How well do first-principles methods describe YPdIn (P-62m)?

Lattice constant c
- calculated, r²SCAN: 3.815 Å
- expt.: 3.819 Å (Fe2P type)

Lattice constant a
- calculated, r²SCAN: 7.697 Å
- expt.: 7.649 Å (Fe2P type)